Calculated properties

Q: What does r²SCAN with spin–orbit coupling give for NaMg2InF8 (Cmmm)?
A: The valence spin splitting is 0.00 meV, the valence spin splitting coefficient α is 0.00 eV Å, the conduction spin splitting is 0.00 meV and the conduction spin splitting coefficient α is 0.00 eV Å.

Task: estimate the r²SCAN with spin–orbit coupling result for YCuTeS (R-3m).
Answer: valence spin splitting 0.00 meV, valence spin splitting coefficient α 0.00 eV Å, conduction spin splitting 0.00 meV and conduction spin splitting coefficient α 0.00 eV Å

Q: What does r²SCAN with spin–orbit coupling give for Ba4Hf3TiO12 (Amm2, orthorhombic)?
A: The valence spin splitting is 0.00 meV and the conduction spin splitting is 18 meV.

Task: estimate the r²SCAN with spin–orbit coupling result for BaAg2HfS4 (I222, orthorhombic).
Answer: valence spin splitting 0.00 meV, valence spin splitting coefficient α 0.10 eV Å and conduction spin splitting 25 meV

Task: estimate the r²SCAN with spin–orbit coupling result for Cu2HfTeSeS (C2/m, monoclinic).
Answer: valence spin splitting 0.00 meV, valence spin splitting coefficient α 0.00 eV Å, conduction spin splitting 0.00 meV and conduction spin splitting coefficient α 0.00 eV Å

Task: estimate the r²SCAN with spin–orbit coupling result for CsNaPtBr6 (P312, trigonal).
Answer: valence spin splitting 90 meV and conduction spin splitting 13 meV

Q: What does r²SCAN with spin–orbit coupling give for Li2CdGeBr6 (R3, rhombohedral)?
A: The valence spin splitting is 53 meV, the valence spin splitting coefficient α is 0.22 eV Å, the conduction spin splitting is 0.00 meV and the conduction spin splitting coefficient α is 0.06 eV Å.

Q: What does r²SCAN with spin–orbit coupling give for NaLi3Ti2O6 (C2/m, monoclinic)?
A: The valence spin splitting is 0.00 meV, the valence spin splitting coefficient α is 0.00 eV Å, the conduction spin splitting is 0.00 meV and the conduction spin splitting coefficient α is 0.00 eV Å.